Calculated properties

Compound; Space group; System; Theory; Volume [A^3/atom]
monoclinic CoNiGeSi; Pm; superlattice with a 2 + 2 repeat; MACE-MPA-0 (machine-learned potential); 13
RuSi2; Fm-3m; -; PET-OMat-S (machine-learned potential); 15